Calculated properties

Calculations on the Mn impurity on the (111) surface of cubic Cu (Fm-3m) (unreconstructed vicinal (557), step type: A (close-packed, square microfacet), terrace width: 12.4 Å, coverage: 1 Mn/7.6 Å of step) with RPBE on rescaled PBEsol geometries (remark: not checked against measurements; the binding is too near zero to tell its sign) yield a terrace-to-step segregation energy (lowest-energy site on each, positive for enrichment at steps) of 0.04 eV, a change in step energy per unit length on moving Mn from the terrace to the step of -5 meV/Å, a base-10 logarithm of the occupation of the most favourable step site relative to the most favourable terrace site (dilute Boltzmann approximation, 25 °C) of 0.7, a base-10 logarithm of the occupation of the most favourable step site relative to the most favourable terrace site (dilute Boltzmann approximation, 200 °C) of 0.4 and a base-10 logarithm of the occupation of the most favourable step site relative to the most favourable terrace site (dilute Boltzmann approximation, 400 °C) of 0.3.